- shorted metal-ferroelectric-metal structure of Pca2_1 HfO2(001) with Pt(111) as top and bottom electrodes, 8 cation planes thick, fcc Pt strained to fit the film, abrupt single-domain model, polarization counted from cubic fluorite: r²SCAN+rVV10 (remark: the same calculation in HSE06 missed its lab check; the electrode is strained by up to 6.2%; an electrode reconstructed) hole barrier Φh at the interface with positive bound polarization charge 1.46 eV